Task: estimate the RPBE on rescaled r2SCAN geometries result for the Mn-F pair (Mn on Co's site and F off-centre on a vacant Co site) in Co (space group Fm-3m) (108-site supercell, 3.76 Å apart, on lattice sites 4.30 Å apart, sharing 2 host neighbours, F beside 4 Co) (remark: the same calculation in r2SCAN missed its lab check on indium's pairs in Cu and Ag; may include binding to the vacancy beside F).
Answer: binding energy of the complex (positive if association is favoured) 0.022 eV

Task: estimate the HSE06-D3(BJ) on r2SCAN+rVV10 geometries result for a single N atom on free-standing graphene with a divacancy whose 4 edge carbons are substituted by O (remark: barely checked against measurements).
Answer: BE at the most stable site (vs. gas-phase atom, positive if bound) 2.03 eV, formation energy at the deepest site with ½ N2 as reference 2.84 eV and deepest-site energy referenced to an adatom on the defect-free sheet -1.62 eV

Q: What does RPBE on rescaled r2SCAN geometries give for the C-O pair (interstitial C and interstitial O) in Mo (space group Im-3m) (108-site supercell) (remark: not checked against measurements; the interaction reaches far, so further shells and periodic images may matter)?
A: The binding energy of the lowest-energy configuration found (positive = attractive) is 0.428 eV.

Q: What does r2SCAN give for the H-N pair (interstitial H and interstitial N) in Nb (space group Im-3m) (108-site supercell, 4.08 Å apart, sharing 1 host neighbour, H beside 4 Nb, N beside 6 Nb) (remark: not checked against measurements; the interaction reaches far, so further shells and periodic images may matter)?
A: The binding energy of the complex (positive if association is favoured) is 0.076 eV.

Q: What does rev-vdW-DF2 on r2SCAN+rVV10 geometries give for a lone Se atom on free-standing monolayer h-BN with a hexagonal hole made by removing the six atoms of one ring (remark: barely checked against measurements)?
A: The BE at the most stable site (vs. gas-phase atom, positive if bound) is 5.67 eV and the deepest-site energy referenced to an adatom on the defect-free sheet is -5.00 eV.

Q: What does RPBE-D3(0) on r2SCAN+rVV10 geometries give for one N atom on a free-standing trigonal-prismatic (1H) MoS2 monolayer with one missing S in each face at the closest possible spacing (remark: barely checked against measurements)?
A: The BE at the most stable site (vs. gas-phase atom, positive if bound) is 6.43 eV, the formation energy at the deepest site with ½ N2 as reference is -1.40 eV and the deepest-site energy referenced to an adatom on the defect-free sheet is -5.00 eV.

Q: What does RPBE on rescaled r2SCAN geometries give for the H-S pair (interstitial H and S on Ru's site) in Ru (space group P63/mmc) (96-site cell, 2.42 Å separation, no common host neighbours, H with 5 Ru neighbours) (remark: not checked against measurements)?
A: The binding energy of the complex (positive if association is favoured) is 0.249 eV.

Q: What does rev-vdW-DF2 on r2SCAN+rVV10 geometries give for one Br atom on free-standing graphene with a divacancy whose 4 rim atoms each carry one H (remark: barely checked against measurements)?
A: The BE at the most stable site (vs. gas-phase atom, positive if bound) is 1.08 eV, the formation energy at the deepest site with ½ Br2 as reference is 0.16 eV and the deepest-site energy referenced to an adatom on the defect-free sheet is -0.22 eV.

Task: estimate the RPBE-D3(0) on r2SCAN+rVV10 geometries result for one O atom on free-standing monolayer 1H-MoS2 with two S vacancies, one in each face and as close as they can be (remark: barely checked against measurements).
Answer: BE at the most stable site (vs. gas-phase atom, positive if bound) 6.71 eV, formation energy at the deepest site with ½ O2 as reference -3.83 eV and deepest-site energy referenced to an adatom on the defect-free sheet -3.30 eV

Q: What does r2SCAN+rVV10 give for atomic phosphorus (one atom) on free-standing pristine ML 1H-WSe2 (remark: barely checked against measurements; a lower state that displaces an atom of the sheet isn't counted)?
A: The BE at the most stable site (vs. gas-phase atom, positive if bound) is 0.38 eV.

Task: estimate the rev-vdW-DF2 on r2SCAN+rVV10 geometries result for one H atom on free-standing graphene with a divacancy whose 4 rim atoms are replaced by N and O in turn (remark: barely checked against measurements).
Answer: BE at the most stable site (vs. gas-phase atom, positive if bound) 3.22 eV, formation energy at the deepest site with ½ H2 as reference -0.80 eV and deepest-site energy referenced to an adatom on the defect-free sheet -2.28 eV

Task: estimate the RPBE on r2SCAN+rVV10 geometries result for Al (single atom) / free-standing pristine 1L 1T-ZrS2 (remark: the same calculation in r2SCAN+rVV10 missed its lab check).
Answer: E_sheet + E_free atom − E_sheet+atom at the most stable site 2.27 eV

Task: estimate the r2SCAN result for the Mn-N pair (Mn on Cu's site and interstitial N) in CuAl2 (space group I4/mcm) (θ phase structure, 96-site supercell) (remark: not checked against measurements; the functionals find different magnetic states; may not be converged with the k-mesh).
Answer: binding energy of the lowest-energy configuration found (positive = attractive) 0.028 eV

Q: What does RPBE on rev-vdW-DF2 geometries give for one Sr atom on a substrate-free 1H-NbS2 single layer with an isolated S vacancy in the upper atomic plane of S (remark: the same calculation in r2SCAN+rVV10 missed its lab check; a site away from the opening is lower)?
A: The E_sheet + E_free atom − E_sheet+atom at the most stable site is 3.79 eV and the energy relative to an adatom on the pristine sheet at its deepest site is 0.68 eV.

Task: estimate the rev-vdW-DF2 on r2SCAN+rVV10 geometries result for lone strontium atom on a free-standing one-layer 1T-ZrS2 membrane with one missing S atom in the top face (remark: the same calculation in r2SCAN+rVV10 missed its lab check).
Answer: E_sheet + E_free atom − E_sheet+atom at the most stable site 3.45 eV, energy at the top of the pass-through barrier, relative to the atom far from the sheet 0.04 eV, energy relative to an adatom on the pristine sheet at its deepest site 0.34 eV and transition-state energy of through-layer migration, adatom on the pristine layer as reference 3.83 eV

Q: What does r2SCAN give for the Co-N pair (Co on Cu's site and interstitial N) in Cu (space group Fm-3m) (108-atom host supercell) (remark: not checked against measurements; the functionals find different magnetic states; a lower filling of the d orbitals may be missing)?
A: The binding energy of the lowest-energy configuration found (positive = attractive) is 0.399 eV.

Task: estimate the RPBE on r2SCAN+rVV10 geometries result for one V atom on free-standing monolayer 1H-WS2 with two neighbouring empty S columns (remark: the same calculation in r2SCAN+rVV10 missed its lab check; a lower state that displaces an atom of the sheet isn't counted).
Answer: E_sheet + E_free atom − E_sheet+atom at the most stable site 3.71 eV and energy relative to an adatom on the pristine sheet at its deepest site -2.16 eV

Task: estimate the PBEsol on rescaled r2SCAN geometries result for the Ru-O pair (Ru on Ni's site and O off-centre on a vacant Ni site) in NiAl (space group Pm-3m) (CsCl prototype, 108 sites in the supercell, d = 4.34 Å, site distance 4.96 Å, common host neighbours: 1, 4 Al + 1 Ni around O) (remark: not checked against measurements; may include binding to the vacancy beside O).
Answer: binding energy of the complex (positive if association is favoured) 0.045 eV

Q: What does RPBE on rescaled r2SCAN geometries give for the Al-F pair (Al on Ir's site and F off-centre on a vacant Ir site) in Ir (space group Fm-3m) (108-atom host supercell) (remark: the same calculation in r2SCAN missed its lab check on indium's pairs in Cu and Ag; may include binding to the vacancy beside F)?
A: The binding energy of the lowest-energy configuration found (positive = attractive) is 0.912 eV.

Q: What does HSE06-D3(BJ) on r2SCAN+rVV10 geometries give for atomic fluorine (one atom) on free-standing pristine ML 1H-MoS2 (remark: barely checked against measurements)?
A: The BE at the most stable site (vs. gas-phase atom, positive if bound) is 1.13 eV and the formation energy at the deepest site with ½ F2 as reference is -0.37 eV.

Task: estimate the r2SCAN+rVV10 result for lone zirconium atom on a free-standing one-layer 1T-HfS2 membrane with one missing S atom in the top face (remark: this method missed its lab check; a site away from the opening is lower).
Answer: E_sheet + E_free atom − E_sheet+atom at the most stable site 5.32 eV, lowest-energy-site energy with respect to bulk zirconium 0.64 eV and energy relative to an adatom on the pristine sheet at its deepest site -0.54 eV

Task: estimate the r2SCAN+rVV10 result for a single Pb atom on free-standing monolayer 1H-MoS2 doped with O at both S sites of one column (remark: this method missed its lab check).
Answer: E_sheet + E_free atom − E_sheet+atom at the most stable site 1.32 eV, energy at the top of the pass-through barrier, relative to the atom far from the sheet 5.59 eV, lowest-energy-site energy with respect to bulk lead 1.78 eV, transition-state energy for passing through the sheet, relative to bulk Pb 8.69 eV, energy relative to an adatom on the pristine sheet at its deepest site -0.21 eV and transition-state energy of through-layer migration, adatom on the pristine layer as reference 6.70 eV

Task: estimate the HSE06+rVV10 on r2SCAN+rVV10 geometries result for one Sn atom on free-standing monolayer 1T-HfSe2 with two Se vacancies, one in each face and as close as they can be (remark: the same calculation in r2SCAN+rVV10 missed its lab check; may not be converged; the empty opening is metastable).
Answer: E_sheet + E_free atom − E_sheet+atom at the most stable site 3.73 eV, energy at the top of the pass-through barrier, relative to the atom far from the sheet -3.30 eV, energy relative to an adatom on the pristine sheet at its deepest site -1.77 eV and transition-state energy of through-layer migration, adatom on the pristine layer as reference -1.34 eV

Q: What does HSE06+rVV10 on r2SCAN+rVV10 geometries give for one Pb atom on free-standing monolayer 1T-TiS2 with two S vacancies, one in each face and as close as they can be (remark: the same calculation in r2SCAN+rVV10 missed its lab check; the empty opening is metastable)?
A: The E_sheet + E_free atom − E_sheet+atom at the most stable site is 3.03 eV, the energy at the top of the pass-through barrier, relative to the atom far from the sheet is -1.47 eV, the energy relative to an adatom on the pristine sheet at its deepest site is -0.02 eV and the transition-state energy of through-layer migration, adatom on the pristine layer as reference is 1.54 eV.

Q: What does PBEsol on rescaled r2SCAN geometries give for the F-H pair (F off-centre on a vacant Al site and interstitial H) in Al (space group Fm-3m) (108-site supercell, pair separation 2.66 Å, 1 common host neighbor, F coordinated by 3 Al and H by 4 Al) (remark: not checked against measurements; may include binding to the vacancy beside F; the interaction reaches far, so further shells and periodic images may matter)?
A: The binding energy of the complex (positive if association is favoured) is 0.013 eV.

Task: estimate the RPBE-D3(0) on r2SCAN+rVV10 geometries result for one Br atom on isolated single-layer h-BN with a tetravacancy of one N and its three neighbours, functionalized with 6 H atoms, one on each rim atom (remark: barely checked against measurements).
Answer: BE at the most stable site (vs. gas-phase atom, positive if bound) 0.71 eV, formation energy at the deepest site with ½ Br2 as reference 0.41 eV and deepest-site energy referenced to an adatom on the defect-free sheet -0.23 eV

Task: estimate the HSE06+rVV10 on r2SCAN+rVV10 geometries result for Zr adatom on a free-standing 1T-SnS2 monolayer with a nearest-neighbour S divacancy across the layer, one vacancy in the top and one in the bottom face (remark: the same calculation in r2SCAN+rVV10 missed its lab check; a lower state that displaces an atom of the sheet isn't counted).
Answer: E_sheet + E_free atom − E_sheet+atom at the most stable site 7.90 eV and energy relative to an adatom on the pristine sheet at its deepest site -1.74 eV

Task: estimate the rev-vdW-DF2 on r2SCAN+rVV10 geometries result for one Cd atom on free-standing monolayer InSe with one Se vacancy in the upper face (remark: the same calculation in r2SCAN+rVV10 missed its lab check; a lower state that displaces an atom of the sheet isn't counted).
Answer: E_sheet + E_free atom − E_sheet+atom at the most stable site 0.24 eV and energy relative to an adatom on the pristine sheet at its deepest site -0.09 eV

Q: What does RPBE on r2SCAN+rVV10 geometries give for Mg adatom on a free-standing 1T-SnS2 monolayer with a nearest-neighbour S divacancy across the layer, one vacancy in the top and one in the bottom face (remark: the same calculation in r2SCAN+rVV10 missed its lab check; a lower state that displaces an atom of the sheet isn't counted)?
A: The E_sheet + E_free atom − E_sheet+atom at the most stable site is 1.76 eV and the energy relative to an adatom on the pristine sheet at its deepest site is -0.02 eV.

Task: estimate the rev-vdW-DF2 on r2SCAN+rVV10 geometries result for a single O atom on free-standing graphene with a six-atom, one-ring hole whose 6 edge atoms are each terminated by one F (remark: barely checked against measurements).
Answer: BE at the most stable site (vs. gas-phase atom, positive if bound) 3.00 eV, formation energy at the deepest site with ½ O2 as reference 0.07 eV and deepest-site energy referenced to an adatom on the defect-free sheet -0.82 eV

Task: estimate the RPBE on r2SCAN+rVV10 geometries result for one Mg atom on defect-free freestanding single-layer GaSe (remark: the same calculation in r2SCAN+rVV10 missed its lab check; a lower state that displaces an atom of the sheet isn't counted).
Answer: E_sheet + E_free atom − E_sheet+atom at the most stable site -0.07 eV

Q: What does r2SCAN+rVV10 give for one Hf atom on free-standing monolayer h-BN with a 21.8° tilt boundary of pentagons and heptagons, with N-N bonds (remark: this method missed its lab check)?
A: The E_sheet + E_free atom − E_sheet+atom at the most stable site is 4.70 eV, the lowest-energy-site energy with respect to bulk hafnium is 1.98 eV and the energy relative to an adatom on the pristine sheet at its deepest site is -3.84 eV.